Simulation summary

compound, symmetry, case, measured, functional, result
ordered Mg₀.₅Cd₀.₅Se, "P3m1, trigonal", -, -, PBEsol+D3(BJ), energy of formation -0.83 eV/atom
TaCu₄Al₃, "P4/mmm, tetragonal", -, -, PBEsol, energy of formation -0.17 eV/atom
Sr₂ZrTaO₆, "Fm3̄m, cubic", uniaxial strain ∥ [110]: -1%, -, LDA, density of states within about 0.2 eV of the Fermi level 0.189 states/eV per atom
TiGa₇, "Fm3̄m, cubic", biaxially strained by -1% in the (001) plane, -, PBEsol+DMFT, largest lasting moment of a d shell in the paramagnet 0.198 μB; largest instantaneous moment of a d shell 1.675 μB; mass enhancement of the quasiparticles 1.096
titanium trisulfide, "P2₁/m, monoclinic", +1.5% shear deformation between [010] and [001], unstrained TiS3 (P21/m): band gap 1.3 eV, r2SCAN50, calculated smallest direct gap 3.555 eV
Li₂NiBr₅, "Cm, monoclinic", biaxially strained by -0.8% in the (010) plane, -, r2SCAN, net moment 0.00 μB/atom
Ti₃Co₃NiPtAl₂, "Cm, monoclinic", uniaxial strain ∥ [010]: -1.2%, -, r2SCAN, "density of states within about 0.2 eV of the Fermi level 0.621 states/eV per atom; spin polarisation near the Fermi level 7.57 %; largest spin moment on one atom 1.477 μB; energy relative to the unstrained cell 0.826 meV/atom; uniaxial stress, positive in tension -0.705 GPa"
PdTe₅, "C2/m, monoclinic", -, -, WC, density of states within about 0.2 eV of the Fermi level 0.189 states/eV per atom